[r²SCAN+U] CoGeO3 (cobalt metagermanate) (R-3): formation energy = -1.68 eV/atom
[r²SCAN+rVV10] Cl5Rb2Y (Pnma): formation energy = -2.58 eV/atom
[r²SCAN] HfRhPtGa (I-4m2): formation energy = -0.97 eV/atom
[r²SCAN] Ho4N2S3 (C2/m): formation energy = -2.27 eV/atom
[r²SCAN] CoPd6V2 (Fmmm): formation energy = -0.22 eV/atom
[r²SCAN+U] Rb3Cu2NiF9 (C2): formation energy = -2.47 eV/atom
[r²SCAN] Na3O6TlY2 (C2/m): formation energy = -2.41 eV/atom
[r²SCAN+rVV10] F6Hg2Na (C2/m): formation energy = -1.74 eV/atom
[r²SCAN] Ni2NpSi2 (I4/mmm): formation energy = -0.72 eV/atom
[r²SCAN] NiTeY2 (Cmcm): formation energy = -0.92 eV/atom
[r²SCAN+rVV10] hexagonal trisodium bismuthide (P63/mmc): formation energy = -0.49 eV/atom [experimental value: formation enthalpy = -45.5 kcal/mol (hexagonal, 298 K)]
[r²SCAN+U] BiNiO3 (bismuth nickel oxide) (P21/m): formation energy = -1.18 eV/atom